{"compound": "Al3InN4", "space_group": "Cm", "system": "-3% uniaxial strain parallel to [010]", "method": "r2SCAN meta-GGA", "lattice constant a [Å]": 11.85, "lattice constant b [Å]": 3.106, "lattice constant c [Å]": 5.625, "density [g/cm³]": 4.574, "mean distance to the nearest neighbour [Å]": 1.906, "shortest distance from N to its first shell of neighbours [Å]": 1.850}
{"compound": "V2TiHfO8", "space_group": "Pm", "system": "ε_biax = +0.8% in the (010) plane", "method": "DFT (PBEsol)", "lattice constant a [Å]": 6.068, "lattice constant b [Å]": 3.762, "lattice constant c [Å]": 8.992, "density [g/cm³]": 3.691, "mean distance to the nearest neighbour [Å]": 1.827, "shortest distance from O to its first shell of neighbours [Å]": 1.713}